RPBE ΔSCF on r2SCAN+rVV10 geometries predicts that a surface Ru atom (bonded to 6 Al and 4 Ru, and to Cl and Al of the adsorbate; 0.1 Å above the adsorbate-free surface's top heavy atom; one of 2 alike) beside intact adsorbed AlMeCl2 on clean (110)-oriented RuAl surface (adsorbed at an areal density of 1.00/nm²) (remark: its lab check passed, but had no case like this; at best metastable, as a reacted form is lower) has a core-level Ru 3d5/2 binding-energy shift (relative to the substrate's own line) of 0.13 eV.